{"compound": "tetragonal Nb₂CN", "space_group": "P4/mmm", "method": "r2SCAN", "lattice constant a [Å]": 3.140, "c-axis lattice parameter [Å]": 4.457, "calculated density [g/cm3]": 8.006, "average nearest-neighbor distance ⟨d_NN⟩ [Å]": 2.220, "average distance from C to its 6 nearest neighbors [Å]": 2.223}
{"compound": "trigonal Mg₂AsCl", "space_group": "P3m1", "system": "Se replacing Cl, 11.1% Se-doped, at a (0001) biaxial strain of -1.2% (ordered structure's axes)", "method": "PBEsol", "lattice constant a [Å]": 3.984, "c-axis lattice parameter [Å]": 6.589, "average distance from the dopant site to its nearest neighbor [Å]": 2.534, "ΔV_atom/V_atom [%]": 0.812}
{"compound": "hexagonal SbNbS₄", "space_group": "P-6m2", "system": "W replacing Nb, 14.3% W doping", "method": "PBE+D3(BJ)", "lattice constant a [Å]": 3.406, "c-axis lattice parameter [Å]": 12.05, "avg. dopant–NN distance (6 neighbors) [Å]": 2.443, "ΔV_atom/V_atom [%]": -0.245}
{"compound": "tetragonal LaRhGe₃", "space_group": "I4mm", "system": "Ga replacing Ge (4-fold site), substitution level 1/15", "method": "r2SCAN", "lattice constant a [Å]": 4.427, "c-axis lattice parameter [Å]": 10.11, "avg. dopant–NN distance (4 neighbors) [Å]": 2.605, "ΔV_atom/V_atom [%]": -0.141}
{"compound": "WMo3S7Te", "space_group": "P3m1", "system": "Sc substituting for Mo (site 3 of 3), 1 in 9", "method": "PBE+D3(BJ)", "lattice constant a [Å]": 3.191, "c-axis lattice parameter [Å]": 24.77, "avg. dopant–NN distance (6 neighbors) [Å]": 2.666, "ΔV_atom/V_atom [%]": 0.736}
{"compound": "tetragonal RuCuAl₄", "space_group": "I422", "system": "Si replacing Al, substitution level 1/16", "method": "PBEsol", "lattice constant a [Å]": 5.936, "c-axis lattice parameter [Å]": 5.084, "avg. dopant–NN distance (15 neighbors) [Å]": 2.935, "ΔV_atom/V_atom [%]": -0.931}
{"compound": "monoclinic CaV₂O₆", "space_group": "C2/m", "system": "Mo replacing vanadium, 16.7% Mo doping", "method": "PBE", "lattice constant a [Å]": 10.92, "b [Å]": 3.702, "c-axis lattice parameter [Å]": 7.245, "avg. dopant–NN distance (5 neighbors) [Å]": 1.883, "ΔV_atom/V_atom [%]": 1.865}
{"compound": "Ni2Al5", "space_group": "R-3m", "method": "PBEsol", "lattice constant a [Å]": 2.814, "c-axis lattice parameter [Å]": 42.62}